Calculated properties

compound; space group; theory; remark; theoretical band gap [eV]; expt.
Na3OBr; Pm-3m; HSE06 hybrid DFT; -; 3.4; -
Er3SbTe2; Immm; r2SCAN meta-GGA; 4f levels left out; 0.0; -
ZnIn2GeN4; I-42m; HSE06 hybrid DFT; -; 1.6; -
pyrite-type PbO2; Pa-3; HSE06 hybrid DFT; -; 0.0; PbO2 (β, P42/mnm): optical gap 1.7 eV